Calculations on SrNiGe (No. 198) with r2SCAN meta-GGA yield an interband ε2 at 3 eV of 5.9 and an interband ε2 at 5 eV of 4.9. Calculations on Gd2PoS2 (No. 164) with r2SCAN+rVV10 yield a net spin moment of 0.00 μ_B/atom. Calculations on La2Ni3Si5 (No. 72) with r2SCAN meta-GGA yield a Si 3p orbital occupancy per atom of 2.9 and an occupied Si 3p band centre relative to EF of -3.84 eV. With r2SCAN meta-GGA, we obtain for the Mössbauer hyperfine parameters of 119Sn in In3Sn2Bi (No. 11) a ⟨δ⟩ relative to CaSnO3 or SnO2 of 2.56 mm/s. With r2SCAN+U, we obtain for CaMg14CrO16 (No. 47) a nearest-neighbour Mg–O distance of 2.01 Å, a nearest-neighbour Cr–O distance of 2.08 Å and a nearest-neighbour Ca–O distance of 2.14 Å. Calculations on KNaPb2F6 (No. 14) with r2SCAN meta-GGA yield a nearest-neighbour Na–F distance of 2.27 Å, a nearest-neighbour Pb–F distance of 2.38 Å and a nearest-neighbour K–F distance of 2.58 Å. Calculations on ScCoPtGa (No. 216) with r2SCAN meta-GGA yield a Sc 3d orbital occupancy per atom of 2.0, an occupied Sc 3d band centre relative to EF of -2.70 eV, a Co 3d orbital occupancy per atom of 7.8, an occupied Co 3d band centre relative to EF of -2.04 eV, a Pt 5d orbital occupancy per atom of 8.9 and an occupied Pt 5d band centre relative to EF of -4.01 eV. With r2SCAN meta-GGA, we obtain for Sr2NiZn4Ga3 (No. 115) a Ni 3d orbital occupancy per atom of 9.1, an occupied Ni 3d band centre relative to EF of -1.34 eV, a Zn 3d orbital occupancy per atom of 10, an occupied Zn 3d band centre relative to EF of -7.39 eV, a Ga 4s orbital occupancy per atom of 1.6 and an occupied Ga 4s band centre relative to EF of -6.34 eV. Calculations on RbKZnPb (No. 38) with r2SCAN shifted to the HSE06 gap with spin–orbit coupling yield a calculated absorption threshold measured from the band-gap energy of 0.34 eV, a direct absorption edge (α = 10 μm⁻¹) of 1.30 eV, a direct-transition absorption coefficient α(589 nm) of 63 per μm and a maximum theoretical PV efficiency for a 0.5-micrometer-thick absorber (direct absorption only) of 10.9 %. With r2SCAN meta-GGA, we obtain for Li2LaPuO2Se2 (No. 99) a formation energy relative to the convex hull of 12 meV per atom, an atomization energy per atom of 5.19 eV/atom, a volumetric mass density of 6.59 g cm⁻³ and an energy of formation including the spin-orbit interaction of -2.551 eV/atom. Calculations on ZrTi2Ni2Pd2As4 (Pm) with r2SCAN meta-GGA yield a Zr-4d N(EF) per eV per Zr atom of 0.23, a Ti-3d N(EF) per eV per Ti atom of 0.37, a Ni-3d N(EF) per eV per Ni atom of 0.16, a Pd-4d N(EF) per eV per Pd atom of 0.082, an As-4s N(EF) per eV per As atom of 0.004 and an As-4p N(EF) per eV per As atom of 0.070. Calculations on CaRh4B (No. 191) with r2SCAN meta-GGA yield an enthalpy of formation of -0.38 eV/atom. With r2SCAN+rVV10, we obtain for Rb2NdYS4 (No. 10) an enthalpy of formation of -2.15 eV/atom. Calculations on RbP11 (No. 11) with r2SCAN+rVV10 yield a Rb 4p orbital occupancy per atom of 6.0, a centre of gravity of the occupied Rb 4p states with respect to the top of the valence band of -11.26 eV, a P 3p orbital occupancy per atom of 3.4 and a centre of gravity of the occupied P 3p states with respect to the top of the valence band of -3.91 eV. Calculations on CaSnVF6 (No. 163) with HSE06 hybrid DFT yield a magnitude of the largest V magnetic moment within atomic spheres of 2.29 μ_B. Calculations on YAgAu2Zn2 (No. 164) with r2SCAN meta-GGA yield an Y 4d orbital occupancy per atom of 2.3, an occupied Y 4d band centre relative to EF of -2.68 eV, an Ag 4d orbital occupancy per atom of 9.8, an occupied Ag 4d band centre relative to EF of -5.05 eV, an Au 5d orbital occupancy per atom of 9.7 and an occupied Au 5d band centre relative to EF of -5.03 eV.